[CCSD(T)//ωB97X-D3(BJ)] gaseous SiH(NHMe), name: hydrido(methylamido)silicon (remark: not checked against measurements): vertical IE = 8.68 eV, adiabatic IE = 8.27 eV
[rev-vdW-DF2] the reaction CH3CHCHC* → CH2CHCHC* + H* on Al/Sc-terminated Al3Sc(111) (remark: this method missed its lab check): barrier height from the adsorbed reactant to the transition state = 0.81 eV
[r2SCAN+rVV10] a free-standing (011) film of 8 cation layers cut from polar orthorhombic (Pca21) ZrO2, polar axis c, at +1.5% biaxial strain, with 1 × (OH⁻ added on the positive face and H⁺ added on the negative face) per 39 Å² cell (remark: not checked against measurements): ⟨d_bond⟩ in cation layer 7 from the P+ face = 2.162 Å, ⟨d_bond⟩ in cation layer 8 from the P+ face = 2.099 Å
[GGA-PBEsol] Pca2_1 Hf0.5Zr0.5O2:(Gd,Ge) with 6.25% Gd and 3.12% Ge on the cation sublattice and 1.56% charge-compensating V_O on the O sublattice, 0 GPa, Zr15Hf14Gd2GeO63 quasirandom supercell, single configuration (remark: not checked against measurements; 4f levels left out): calculated band gap (counting any defect levels) = 3.6 eV
[PBE0-D3(BJ)/SMD//B3LYP-D4] wet-etch step in which HF and H3O⁺ in water jointly break the Sc-O bond of the Sc2O3 cluster model Sc(OH)2(H2O)-OSc(OH)2(H2O), with 3 extra waters treated explicitly, 1 mol L⁻¹ preassembled etchant, metal first coordinates the incoming group (remark: this method missed its lab check; the change with temperature is unreliable; the metal has fewer neighbors than in many solids, so may react far more easily than its film; the metal may hold too few waters; ωB97M-V's barriers on metals are below measured ones; forms with a further bridge, which can be much lower, were left out): per-bond log10 TST rate (rate in s⁻¹) for 1 M preassociated etchant at T = 80 °C = 5.3
[r²SCAN] O at an interstitial site in amorphous Ga-Zn oxide (Ga:Zn = 1:2 at. ratio), site with a peroxo group for q = 0, binding Ga (1.89 Å) and Zn (1.98 Å) through one O, and two Zn (1.96, 1.98 Å) through the other (remark: a learned potential made the glass; not checked against measurements, and a related check on crystals missed; the RPA puts such levels lower in energy; one site in one model): Ec − ε(0/2−) = 1.14 eV
[transition-state theory with Eckart tunneling on ωB97M-V//ωB97X-D3(BJ)] gas-phase addition pathway from MoO2F2 + HCHO to Mo(HCOO)(OH)F2 (remark: not checked against measurements; needs a change of spin, so may be far slower; may be far slower at low pressure): common logarithm of the limiting high-pressure reaction probability per collision via the singlet route at 100 °C = -31.4, common logarithm of the limiting high-pressure reaction probability per collision via the singlet route at 200 °C = -26.5, common logarithm of the limiting high-pressure reaction probability per collision via the singlet route at 300 °C = -23.1, common logarithm of the limiting high-pressure reaction probability per collision via the singlet route at 400 °C = -20.6
[HSE06 ΔSCF on r2SCAN+rVV10 geometries] α-cristobalite SiO2(101) surface with 4.9 single silanol groups per nm², N atom (in C6H14NSi; bonded to 2 C and Si; accepting an H bond from O) of the adsorbed product of the step O-H* + SiMe3(NC4H8) → O-SiMe2(NC4H8)* + CH4, adsorbed at an areal density of 0.61/nm² (remark: not checked against measurements; the product may have lower forms): core-level N 1s binding-energy shift (relative to N bonded to 2 C and Si in gaseous SiMe3(NC4H8)) = 0.97 eV